[HISS] amorphous In2O3 containing an F_i defect, at a site where it rests at charge -1 as a fluoride ion, with F bonded to In at 2.24 Å, In at 2.40 Å, In at 2.41 Å, In at 2.58 Å, Fermi level at the conduction band minimum, against ½F2 (remark: a learned potential made the glass; not checked against measurements; one site in one model): ΔEf (charge -1) = -4.16 eV
[HSE06 (relaxed in HSE06)] F on O's site in amorphous In-Ga-Zn oxide (In:Ga:Zn = 1:3:2), mean over sites, Fermi level at the conduction band minimum, against ½F2 and ½O2 (remark: a learned potential made the glass; not checked against measurements; some of its traps are shallow in r2SCAN, and may ionise in a larger cell): ΔEf (charge -1) = 0.43 eV
[HSE06] peroxide O-O bond arising from self-trapping of holes (net charge +2) in InGaZnO4 glass cooled at 270 K ps⁻¹, on atoms within a few Å of an O site at the top of the valence band, originally bonded to Zn at 1.94 Å, Zn at 1.99 Å, Zn at 2.00 Å, In at 2.22 Å, Fermi level at the conduction band minimum, against the perfect film (remark: a learned potential made the glass; not checked against measurements, and a related check on crystals missed; one site in one model): ΔEf (charge +2) = 3.46 eV
[HSE06] interstitial O near the interface of amorphous HfO2 on amorphous InGaZnO4, 1.4 Å into the amorphous InGaZnO4 from interface 1, bonded to 1 O at charge +2, bonded to 1 Ga + 3 Zn at charge -2, Fermi level at the VBM of amorphous InGaZnO4, against O2 molecules (remark: one site in one model; includes a wider rearrangement of the stack; the defect moves or rebonds away from this site; not checked against measurements): ΔEf, charge state -1 = 3.14 eV, ΔEf, charge state -2 = 5.00 eV
[rev-vdW-DF2] CH3C(CH2)(CH3)N adsorbed on Si-terminated tetragonal WSi2(112) (remark: this method missed its lab check): ΔE_form with CH4, NH3 and H2 gases as the energy reference = 1.79 eV
[HSE06] fluorine incorporated in place of oxygen in an amorphous In-Zn-O network (In-to-Zn ratio of 1 to 2), averaged over 3 sites with the defect anion coordinated by 1 In and 2 Zn, EF at the CBM, referenced to ½F2 and ½O2 (remark: a learned potential made the glass; not checked against measurements; some sites trap no further electrons): ΔEf (charge +1) = -1.29 eV
[r²SCAN+rVV10//rev-vdW-DF2] CHCHCHCHC adsorbate on the silicon-terminated (111) face of TiSi2 in the C54 structure (remark: the same calculation in rev-vdW-DF2 missed its lab check; the surface itself rearranges): formation energy w.r.t. CH4(g) + H2(g) = 6.40 eV
[RPBE//rev-vdW-DF2] Ta(CH3)Cl4/Al3Ta(110) (Al-terminated) (remark: the same calculation in rev-vdW-DF2 missed its lab check): energy of formation from Ta(s), CH4(g), HCl(g) and H2(g) = -2.83 eV
[r²SCAN+rVV10//rev-vdW-DF2] SiBr2Cl/TaSi2(10-12) (Si-terminated) (remark: the same calculation in rev-vdW-DF2 missed its lab check; some starts fell apart, so it may be short-lived): formation energy ΔEf with respect to gaseous HCl, SiH4, HBr and H2 = -3.43 eV
[RPBE//rev-vdW-DF2] CH2CHCC/Mo(110) adsorption system (remark: the same calculation in rev-vdW-DF2 missed its lab check): formation energy w.r.t. CH4(g) + H2(g) = 4.13 eV
[r²SCAN] H_i point defect near the interface of a-HfO2 on a-In3GaZn2O8, distance to interface 2 = 7.0 Å, in a-In3GaZn2O8, CN(O) = 1 at q = +1, CN(In) = 2 at q = -1, EF - E_VBM(a-In3GaZn2O8) = 0, μ referenced to H2 molecules (remark: one site in one model; not checked against measurements): ΔEf, charge state +1 = -2.02 eV
[optB88-vdW//rev-vdW-DF2] Ir(EtCp)(CO) adsorbed on Ir(111) (remark: the same calculation in rev-vdW-DF2 missed its lab check): energy of formation from Ir(s), CH4(g), H2O(g) and H2(g) = 6.51 eV
[optB88-vdW//rev-vdW-DF2] SiH2Cl adsorbed on Ni/Si-terminated NiSi(111) (remark: the same calculation in rev-vdW-DF2 missed its lab check): ΔE_form with SiH4, HCl and H2 gases as the energy reference = -1.83 eV
[rev-vdW-DF2] CH adsorbed on the Al/Rh termination of RhAl(110) (remark: this method missed its lab check): formation energy w.r.t. CH4(g) + H2(g) = 1.77 eV
[r²SCAN] oxygen interstitial defect in a-In-Zn-O, In/Zn = 5/1, at a site where it rests at charge 0 as a peroxide ion, with O bonded to In at 2.19 Å, In at 2.26 Å, In at 2.37 Å, and O bonded to In at 2.18 Å, Zn at 2.20 Å, In at 2.23 Å, Fermi level at the conduction band minimum, against ½O2 (remark: a learned potential made the glass; not checked against measurements, and a related check on crystals missed; one site in one model): ΔEf (charge 0) = 0.57 eV, ΔEf (charge -2) = -0.27 eV
[r²SCAN+rVV10//rev-vdW-DF2] EtCp adsorbed on Al/Ni-terminated NiAl(110) (remark: the same calculation in rev-vdW-DF2 missed its lab check): formation energy w.r.t. CH4(g) + H2(g) = 7.13 eV